Computed values

Q: What does SG4 give for BaPtInSn2 (space group Imm2) (+0.8% biaxial strain in the (001) plane)?
A: The volume is 26.4 Å³/atom.